PaHBrCl (R3m, rhombohedral) / r2SCAN+rVV10 / energy per unit area required to peel a layer from the bulk 14.6 meV/Å^2 / per-atom exfoliation energy 46 meV per atom / electrostatic potential step across the monolayer 0.08 eV / net magnetic moment of the monolayer 2 μB per formula unit
Ba2SrPt (Cmcm) / r2SCAN+rVV10 / energy per unit area required to peel a layer from the bulk 45.3 meV/Å^2 / per-atom exfoliation energy 258 meV per atom / monolayer DOS at EF 0.74 per eV per atom / single-layer work function Φ 2.67 eV / layer height h from lowest to highest nucleus 4.37 Å
Y6C2O (C2/m, monoclinic) / r2SCAN+rVV10 / energy per unit area required to peel a layer from the bulk 123.3 meV/Å^2 / per-atom exfoliation energy 451 meV per atom / exfoliation energy relative to a lower-energy bulk stacking 124.1 meV/Å^2 / monolayer DOS at EF 0.45 per eV per atom / single-layer work function Φ 3.73 eV
CaAl2(NH2)8 (Pc, monoclinic) / r2SCAN+rVV10 / energy per unit area required to peel a layer from the bulk 19.4 meV/Å^2 / per-atom exfoliation energy 28 meV per atom / monolayer ionization potential 4.90 eV / electron affinity EEA of the free-standing monolayer 1.28 eV / layer height h from lowest to highest nucleus 8.21 Å
Ba2PtZn (R3m, rhombohedral) / r2SCAN+rVV10 / energy per unit area required to peel a layer from the bulk 35.4 meV/Å^2 / per-atom exfoliation energy 156 meV per atom / monolayer DOS at EF 1.00 per eV per atom / single-layer work function Φ 2.61 eV / layer height h from lowest to highest nucleus 4.11 Å
Na2CaP2S6·8H2O (C2/c, monoclinic) / r2SCAN+rVV10 / energy per unit area required to peel a layer from the bulk 34.2 meV/Å^2 / per-atom exfoliation energy 69 meV per atom / exfoliation energy without layer relaxation 49.6 meV/Å^2 / monolayer ionization potential 5.59 eV
BeSe (P-3m1) / r2SCAN+rVV10 / energy per unit area required to peel a layer from the bulk 15.7 meV/Å^2 / per-atom exfoliation energy 45 meV per atom / monolayer ionization potential 6.05 eV / electron affinity EEA of the free-standing monolayer 2.48 eV
Zr5P2S4 (R-3m, rhombohedral) / r2SCAN+rVV10 / energy per unit area required to peel a layer from the bulk 23.0 meV/Å^2 / per-atom exfoliation energy 24 meV per atom / monolayer DOS at EF 0.29 per eV per atom / single-layer work function Φ 5.79 eV / layer height h from lowest to highest nucleus 15.83 Å
VSe2 (vanadium diselenide) (P-6m2, hexagonal) / r2SCAN+rVV10 / energy per unit area required to peel a layer from the bulk 21.5 meV/Å^2 / per-atom exfoliation energy 69 meV per atom / monolayer ionization potential 5.92 eV / electron affinity EEA of the free-standing monolayer 5.28 eV / net magnetic moment of the monolayer 1 μB per formula unit
Co2NbS3 (P21/m) / r2SCAN+rVV10 / energy per unit area required to peel a layer from the bulk 22.6 meV/Å^2 / per-atom exfoliation energy 69 meV per atom / single-layer work function Φ 4.97 eV / layer height h from lowest to highest nucleus 3.29 Å / layer strain upon isolation from the bulk -0.2 %
BaZnSn2F8 (P-1, triclinic) / r2SCAN+rVV10 / energy per unit area required to peel a layer from the bulk 29.4 meV/Å^2 / per-atom exfoliation energy 75 meV per atom / exfoliation energy without layer relaxation 45.5 meV/Å^2
AlCrS3 (Cmc21) / r2SCAN+rVV10 / energy per unit area required to peel a layer from the bulk 18.7 meV/Å^2 / per-atom exfoliation energy 39 meV per atom / monolayer ionization potential 6.75 eV / electron affinity EEA of the free-standing monolayer 5.07 eV
Pt3AlO8 (R-3m, rhombohedral) / r2SCAN+rVV10 / energy per unit area required to peel a layer from the bulk 25.4 meV/Å^2 / per-atom exfoliation energy 68 meV per atom / exfoliation energy relative to a lower-energy bulk stacking 26.8 meV/Å^2 / monolayer DOS at EF 0.21 per eV per atom
PuI2 (P63mc, hexagonal) / r2SCAN+rVV10 / energy per unit area required to peel a layer from the bulk 13.8 meV/Å^2 / per-atom exfoliation energy 72 meV per atom / monolayer DOS at EF 0.65 per eV per atom / single-layer work function Φ 3.85 eV
Cu3(TeO3)2F2 (C2/m) / r2SCAN+rVV10 / energy per unit area required to peel a layer from the bulk 28.7 meV/Å^2 / per-atom exfoliation energy 64 meV per atom / monolayer ionization potential 5.64 eV
PdSn4S3 (Pm, monoclinic) / r2SCAN+rVV10 / energy per unit area required to peel a layer from the bulk 34.7 meV/Å^2 / per-atom exfoliation energy 69 meV per atom / monolayer DOS at EF 0.15 per eV per atom / electrostatic potential step across the monolayer 0.75 eV / layer height h from lowest to highest nucleus 8.68 Å
NiPdTe2 (Immm) / r2SCAN+rVV10 / energy per unit area required to peel a layer from the bulk 30.3 meV/Å^2 / per-atom exfoliation energy 112 meV per atom / monolayer DOS at EF 0.42 per eV per atom / single-layer work function Φ 4.49 eV / net magnetic moment of the monolayer 1.1 μB per formula unit
Se2O2F2 (C2, monoclinic) / r2SCAN+rVV10 / energy per unit area required to peel a layer from the bulk 15.8 meV/Å^2 / per-atom exfoliation energy 44 meV per atom / monolayer ionization potential 6.58 eV / electron affinity EEA of the free-standing monolayer 4.44 eV
In3(BF4)F2 (Cmcm, orthorhombic) / r2SCAN+rVV10 / energy per unit area required to peel a layer from the bulk 11.4 meV/Å^2 / per-atom exfoliation energy 27 meV per atom / exfoliation energy relative to a lower-energy bulk stacking 12.5 meV/Å^2 / monolayer ionization potential 5.74 eV
LiC3O3N3H3Cl (R3m, rhombohedral) / r2SCAN+rVV10 / energy per unit area required to peel a layer from the bulk 51.7 meV/Å^2 / per-atom exfoliation energy 190 meV per atom / electrostatic potential step across the monolayer 3.95 eV / layer height h from lowest to highest nucleus 2.77 Å
NbV2S6 (C2/m, monoclinic) / r2SCAN+rVV10 / energy per unit area required to peel a layer from the bulk 21.2 meV/Å^2 / per-atom exfoliation energy 67 meV per atom / exfoliation energy relative to a lower-energy bulk stacking 23.5 meV/Å^2 / monolayer DOS at EF 0.43 per eV per atom / single-layer work function Φ 5.72 eV
GeAs2 (germanium diarsenide) (Pbam, orthorhombic) / r2SCAN+rVV10 / energy per unit area required to peel a layer from the bulk 21.5 meV/Å^2 / per-atom exfoliation energy 69 meV per atom / monolayer ionization potential 5.42 eV / electron affinity EEA of the free-standing monolayer 3.89 eV
C9H4CoN2O4 (P21/c, monoclinic) / r2SCAN+rVV10 / energy per unit area required to peel a layer from the bulk 28.3 meV/Å^2 / per-atom exfoliation energy 37 meV per atom / monolayer ionization potential 5.29 eV / electron affinity EEA of the free-standing monolayer 3.42 eV
Sn2Sb2Se5 (P-3m1, trigonal) / r2SCAN+rVV10 / energy per unit area required to peel a layer from the bulk 19.4 meV/Å^2 / per-atom exfoliation energy 32 meV per atom / monolayer ionization potential 5.21 eV